| crystal | symmetry | case | theory | remark | result |
|---|---|---|---|---|---|
| AB-type thermal ALD process (A = Ir(acac)(CO)2, B = SiH2I2) for IrSi on Si-terminated IrSi(011) in the b < a < c setting | - | doses: 10 Pa for 2 s then 100 Pa for 10 s, with 5 s purges, acac: acetylacetonate | a mean-field microkinetic model on RPBE//rev-vdW-DF2 (worse than guessing on published processes) | this model missed its lab check; growth from the precursor alone may be false; the precursor already loosens a ligand as it lands; the model has no sink for the precursor's carbon, so any that stays limits growth; some by-products' volatility is assumed; saturation is unsure, as dense layers rebuild the surface; self-limited growth, off the film's composition | net growth per cycle (GPC) of Ir at 400 °C 5.3 atoms/nm²; net growth per cycle (GPC) of Si at 400 °C 3.4 atoms/nm² |
| amorphous-phase InGaZnO4 | - | O atom (neighbours Ga at 1.81 Å (which has 4 O), Ga at 1.94 Å (5 O), In at 2.07 Å (5 O)), quenched, defect-free, sample ID 6, 1 eV broadening applied, energy calibrant: measured ZnO peak | LAK with a full core hole on r2SCAN geometries | such values missed their lab check; a learned potential made the glass | E_onset (O K-edge, σ = 0.25 Mb) 532.02 eV; centroid energy of the O K-edge absorption spectrum between 528 and 548 eV 539.03 eV; E_peak (O K-edge XAS, peak 1 of 4) 534.3 eV; O K-edge NEXAFS peak energy (2nd peak out of 4) 536.8 eV; energy of the 3rd of 4 peaks in the O K-edge XAS spectrum 540.4 eV; O K-edge NEXAFS peak position (4th of 4) 543.4 eV |
| cluster of 6 Mg atoms on the bare (0001) surface of α-Al2O3 | - | lowest-lying isomer found, unreacted with the support | r2SCAN+rVV10 | this method missed its lab check; the flat form isn't level | energy gain per atom on clustering of isolated adatoms (positive if clustering is favorable) 0.16 eV; detachment energy of one atom to an isolated adatom 0.10 eV; E_f/atom, referenced to the bulk metal -0.04 eV; average binding energy per atom of the supported cluster, free-atom reference (positive = bound) 1.86 eV; energy to split into supported clusters of 4 and 2 atoms 0.78 eV; energy to split into supported clusters of 3 and 3 atoms -0.11 eV |
| gas-phase DEA reaction CrF5 + e⁻ → CrF4⁻ + F | - | - | ωB97M-V//ωB97X-D3(BJ) | not checked against measurements; far from the other functionals | thermochemical threshold E_th(0 K) -2.49 eV |
| Heusler MgNi2Sn | - | geometry optimized at the r²SCAN level | DFT (r2SCAN) | - | ρλ at constant λ 8.21 ×10⁻¹⁶ Ω m² |
| gaseous SnMe2Br⁺ | - | cation of: bromodimethyltin | ωB97M-V//ωB97X-D3(BJ) | - | ground-state multiplicity 1 |
| fragmentation of adsorbed CH2NCH2 into CH2N and CH2 adspecies on Si-terminated NiSi2(111) | - | - | harmonic transition-state theory on rev-vdW-DF2 | this method missed its lab check on barriers | log10(k_f/s⁻¹) at 200 °C -0.4; log10(k_f/s⁻¹) at 300 °C 2.2; log10(k_f/s⁻¹) at 400 °C 4.1; log10 k_b (s⁻¹ per site, unit coverages) at 300 °C 3.6 |
| pristine Ir(111) | - | reaction MoCl5 → MoCl4* + Cl*, slab cell with a surface area of 1.02 nm² | r2SCAN+rVV10 | - | d_TS(Mo–Cl) of the bond cleaved in the reaction 3.00 Å; lower limit on the imaginary-mode wavenumber at the TS 63 1/cm; zero-point energy of the transition state less that of the separated reactants 0.02 eV |
| the reaction NiCp2* → Ni(Cp)* + (Cp)* on Ni/Si-terminated NiSi(111) precovered with 2.6 Si per nm² | - | 1.54 nm² cell | RPBE//rev-vdW-DF2 | the path may rise further; only an estimate, as no saddle converged | reaction barrier measured from the adsorbed reactant 1.55 eV; E_TS − E(gas-phase reactant) 1.11 eV |
| one H sitting in an O vacancy of amorphous In-Zn oxide having In:Zn = 1:1 | - | Fermi level at the conduction-band minimum, relative to ½O2 and ½H2 | HSE06 (relaxed in HSE06) | a learned potential made the glass; not checked against measurements; some of its traps are shallow in r2SCAN, and may ionise in a larger cell | σ(E_f) over sites, q = -1 0.75 eV |
| amorphous In-Ga-Zn oxide (In:Ga:Zn = 5:1:3) | - | Zn atom (bonded to 4 O; 3.64 Å from the defect) at interstitial H (charge -1; as H on metal; nearest metals Zn at 1.7 Å, In at 2.0 Å, In at 3.0 Å, Zn at 3.1 Å and In at 3.5 Å) | LAK on r2SCAN geometries | such values missed their lab check; a learned potential made the glass; usually not the lowest form at this charge | ⁶⁷Zn C_Q 28.2 MHz |
| CH3CHC on the Al/Co-terminated (110) surface of CoAl | - | - | RPBE//rev-vdW-DF2 | the same calculation in rev-vdW-DF2 missed its lab check | formation energy referenced to gas-phase CH4 and H2 3.14 eV |
| hydrogenated amorphous silicon carbonitride (SiCN:H) with 39% H (modelled as Si36N22C28H54) | - | reaction Si-CH3 + HBr → Si-Br + CH4 of one molecule with one Si-CH3 bond, lowest found in a search over such bonds | rev-vdW-DF2 on r2SCAN+rVV10 geometries | the same calculation in r2SCAN+rVV10 missed its lab check on reaction energies; the glass is a bond-switching model | reaction energy (relative to the gas-phase molecule and pristine glass, by-product in the gas phase, negative if exothermic) -1.31 eV |
| TiO2(101) (anatase, clean surface) | - | etch step ClF3(g) → ClF2 (on 1 O) + F (on 1 Ti) (ClF3 breaking its Cl-F bond), 1.16 nm² slab model | RPBE//r2SCAN+rVV10 | not checked against measurements | initial-state adsorption energy E_ad (negative for binding) -0.23 eV; reaction energy from separated reactants to product -0.45 eV |
| a-SiO2 (4.1 OH/nm²) | - | tricarbonyl(trimethylenemethane)ruthenium adsorbed on a full inhibitor layer of methanesulfonic acid (bound by MeSO3H + OH* → CH3SO3* + H2O; 3.4 per nm²), less one molecule per cell,, slab cell with a surface area of 1.45 nm² | HSE06-D3(BJ)//r2SCAN+rVV10 | not checked against measurements; one patch of a glass that a learned potential made; the slab has a lower form | adsorption energy of the intact molecule, negative when bound -0.89 eV |
| gas-phase dissociation SiMe2(NEtMe)⁻ → SiMe(NEtMe) + CH3⁻ | - | - | ωB97M-V//ωB97X-D3(BJ) | not checked against measurements | dissociation energy (T = 0 K) 2.82 eV |
| zinc blende boron monophosphide | F-43m, No. 216 | Ta substitutional on B, neutral defect with 2 unpaired electrons | hybrid DFT (HSE06) | from a small supercell, whose images affect the defect strongly | direction-independent on-site spring constant k of tantalum 25.9 eV/Å² |
| the aqueous reaction H2O + SiF(OH)2(OSiF3) → SiF3(OH) + SiF(OH)3 | - | undissociated molecules at 1 mol/L in pure water, no explicit solvent | DLPNO-CCSD(T)/CBS//B3LYP-D4 plus ωB97M-V/SMD solvation | checked against only a few measurements | Gibbs free energy change for the reaction at 25 °C -1.4 kJ mol⁻¹ |
| β-Ga2O3 (C2/m) with Mo on 4.17% of the Ga sites (1.6×10²¹ cm⁻³) | - | periodic array of neutral dopants, site beside 6 O, at the undoped r2SCAN lattice, no spin-orbit coupling | DFT (r2SCAN) | not checked against measurements | theoretical mean energy of the lowest majority-spin Mo d level in the gap (above the valence band edge) 2.33 eV; theoretical bottom of the lowest majority-spin Mo d level in the gap (above the valence band edge) 2.29 eV; theoretical top of the lowest majority-spin Mo d level in the gap (above the valence band edge) 2.36 eV; filling of the lowest majority-spin Mo d level in the gap 100 %; share on Mo of the lowest majority-spin Mo d level in the gap 82 % |
| interstitial O in amorphous In-Ga-Zn oxide (In:Ga:Zn = 4:2:3) | - | at a site where it rests at charge 0 as a peroxide ion, with O bonded to Zn at 1.91 Å, Zn at 2.05 Å, and O bonded to In at 2.13 Å, In at 2.28 Å, In at 2.52 Å | DFT (r2SCAN) | a learned potential made the glass; not checked against measurements, and a related check on crystals missed; a single hole may be bound too weakly; one site in one model | U_eff -1.00 eV |
| C6H8N3O2⁻ binding to [Ru(H2O)6]³⁺ in water to give [Ru(C6H8N3O2)(H2O)3]²⁺ with release of 3 H2O | - | ligand, in any protonation state: L-histidinate | LC-ωPBE-D3(BJ)/SMD//B3LYP-D4 with no outer waters | the same calculation in ωB97M-V/SMD missed its lab check; the method's mean absolute error on like measurements is 8.8 log units | log10 K_assoc at T = 25 °C 46.4 |
| TiSi2 (titanium disilicide) | Fddd, No. 70 | carbon trapped by the silicon vacancy, C coordination: 3 Si + 1 Ti, incl. E_f(V_Si) vs. elemental Si, C source: CH4, H2 released | r2SCAN+rVV10 on rescaled r2SCAN geometries | not checked against measurements | E_sol (no ZPE) 4.27 eV; ΔE_sol (with r2SCAN ZPE correction) 3.69 eV |
| H-terminated Si0.5Ge0.5(100)-(2×1) (one H per dimer atom) | - | reaction Si-H* + SiH4 → Si-SiH3* + H2, slab cell with a surface area of 1.22 nm² | optB88-vdW//r2SCAN+rVV10 | r2SCAN+rVV10 missed its lab check on barriers; one random arrangement of the alloy; other bonds change too | activation barrier relative to the adsorbed state 2.12 eV; transition-state level, with the zero of energy at the separated reactants 1.85 eV |
| amorphous In-Ga-Zn oxide (In:Ga:Zn = 2:1:3) | - | O atom (bonded to 1 In, 1 Ga and 2 Zn; 3.01 Å from the defect) at an O vacancy (charge +2; the missing O was bonded to 2 In, 1 Ga and 1 Zn; nearest metals In at 2.4 Å, In at 2.5 Å, Zn at 2.6 Å, Ga at 2.8 Å and Zn at 2.9 Å) | LAK on r2SCAN geometries | such values missed their lab check; a learned potential made the glass; the sign means little, as η is near 1 | ¹⁷O quadrupole coupling constant (C_Q) -1.32 MHz |
| ZnO (zinc monoxide) | - | As substitutional on O, charge-neutral, 1 unpaired spin | DFT (PBEsol) | sensitive to a small gap between the defect's levels | smallest eigenvalue of the on-site force-constant matrix of As 9.9 eV/Å²; intermediate principal value of the onsite force-constant tensor Φ_ii of the arsenic atom 11.9 eV/Å²; on-site force constant of As along the stiffest direction 12.8 eV/Å² |
| Al3Sc | Pm-3m | S on Al's site | r2SCAN + defect scattering theory | not checked against measurements | residual resistivity per atomic percent in the dilute limit 18.1 μΩ cm per at.% |
| Si(001)/SiO2/HfO2 structure with lanthanum incorporated in the gate dielectric | - | O atom (bonded to 1 Si at 1.62 Å, 1 Hf at 2.09 Å and 1 La at 2.65 Å; 0.2 Å into the amorphous HfO2 from the SiO2/HfO2 interface nearest the channel's upper face) in a stack | hybrid DFT (HSE06) | one small model of the interface | ground-state intrinsic atomic orbital (IAO) charge on the oxygen atom -0.88 e |
| ferroelectric orthorhombic hafnium(IV) oxide | - | S substitutional on O, at the 4a Wyckoff position with 3 Hf + 1 O neighbours, average distance 2.21 Å | r2SCAN with HSE06 band edges | the host's gap may be too narrow; the carriers probably lie mostly on the host's atoms | E(+2/0) - E_VBM 1.84 eV; E_CBM - E(+2/0) 4.24 eV |
| (111)-oriented TiN with O on every N site of the next growth layer and H attached to one of every three such O atoms | - | F atom (in F4S, which has no bond to the surface; bonded to S; one of 2 alike) of reacted SF6 (split into F4S (with no bond to the surface) and 2 × F (on Ti)), areal coverage of 1.08 per square nanometer | PBEsol ΔSCF on r2SCAN+rVV10 geometries | not checked against measurements; an idealized termination; other products may be lower; a charge-transfer final state, so the main line may lie higher | F 1s binding energy shift relative to F bonded to S in gas-phase SF6 (work function of the adsorbate-free surface added) -3.90 eV |
| H_i in a-In-Ga-Zn-O (In:Ga:Zn = 1:2:1) | - | mean of the values at the individual sites | HISS | a learned potential made the glass; not checked against measurements | lowest single-hop barrier for proton transfer to another O, charge +1 0.87 eV |
| non-crystalline In–Ga–Zn oxide with [In]:[Ga]:[Zn] = 2:3:1 | - | Ga atom (bonded to 4 O; 3.07 Å from the defect) at interstitial H (charge +1; as a hydroxyl; nearest metals Ga at 2.4 Å, In at 2.6 Å, In at 2.9 Å, Zn at 3.0 Å and Ga at 3.1 Å) | HSE06 on r2SCAN geometries | such values missed their lab check; a learned potential made the glass; includes a lasting rearrangement of the glass | ⁷¹Ga QCC (C_Q) -16.3 MHz |
| non-crystalline In–Ga–Zn oxide with [In]:[Ga]:[Zn] = 1:4:1 | - | Zn atom (bonded to 4 O; to 5 O without the defect; 3.74 Å from the defect) at interstitial H (charge -1; as a hydroxyl; nearest metals Ga at 2.4 Å, Ga at 2.4 Å, Ga at 2.5 Å, In at 2.7 Å and In at 2.9 Å) | DFT (r2SCAN) | not checked against measurements; a learned potential made the glass; metals trap two of the electrons, and in HSE06 such forms are almost never as stable as charge +1; includes a lasting rearrangement of the glass; without the cell's charged background, about 0.2 eV higher per unit of positive charge; with the core hole its sign may differ | Zn 1s binding energy shift without final-state effects, relative to the Zn average in the defect-free film 0.04 eV; Zn 1s binding energy shift in the initial-state approximation, relative to the same atom without the defect -0.04 eV |